At the DFT-PBEsol level, the band of the bend of OH bonded to two Hf (the 2nd highest in wavenumber of 3 such; one mode per cell) at the reacting site before the step O-H* + SiMe3(NMe2) → O-SiMe3* + HNMe2 on hydroxylated m-HfO₂(001) with 7.6 bridging OH/nm² (slab model with a cell area of 1.1 nm²) (remark: such values missed their lab check in r2SCAN+rVV10) shows a harmonic wavenumber of 653 cm-1.

At the rev-vdW-DF2 level, clean c-TaN(100) substrate, distorted, after TiBr₄ adsorption (adsorbed without dissociation, 0.65/nm²) (remark: the same calculation in r2SCAN+rVV10 missed its lab check; the thin slab distorts; the surface is metastable, as it has a lower form) shows an adsorption energy (negative if bound) of -4.67 eV.

At the harmonic transition-state theory on r²SCAN+rVV10//rev-vdW-DF2 level, the RhF₆* + Si* → RhF₅* + SiF* step on the (111) surface of Rh (remark: the same calculation in rev-vdW-DF2 missed its lab check on barriers; the energy of spin polarization is rev-vdW-DF2's; the slab's lower magnetic state isn't used) shows a log10 of the forward rate constant in s⁻¹ (200 °C, per site at unit coverages) of 12.6, a log10 of the forward rate constant in s⁻¹ (300 °C, per site at unit coverages) of 12.6, a log10 of the forward rate constant in s⁻¹ (400 °C, per site at unit coverages) of 12.6 and a log10 of the backward rate constant in s⁻¹ (300 °C, per site at unit coverages) of -16.7.

At the RPBE//r²SCAN+rVV10 level, the reaction AsH2* + H* → AsH* + H2(g) (elimination from an adsorbed fragment; the group's H leaves with the other site's H) at the two atoms of one dimer (Ge-AsH2 and Ge-H) on hydrogen-passivated (2×1) reconstruction of the silicon (001) surface, outside the reaction site (2.36 nm² simulation cell) (remark: not checked against measurements; its electronic state is in doubt; the path's product lies well above the lowest) shows a reaction energy (to the separated products) of 1.51 eV and a desorption energy of the gaseous product of -0.03 eV.